First-principles data

DFT-PBE run on Ti2CO [P4/mmm], no spin finished: calculated electronic band gap = 0.0 eV
DFT (LDA) run on tetragonal ZrVFe4Sn2 [P4/mmm, tetragonal] (remark: the magnetic order is undecided) finished: magnetization M = 0.0 μB/atom
DFT (r2SCAN) run on monoclinic Cr3O8 [P2_1/c, monoclinic] finished: theoretical density = 3.07 g/cm^3, decomposition energy ΔEd (compound minus competing phases) = 37 meV atom⁻¹, cohesive energy = 4.81 eV/atom
hybrid DFT (HSE06) run on monoclinic CsTl2GaF6 [P2_1/m, monoclinic] finished: formation energy per atom = -2.5 eV/atom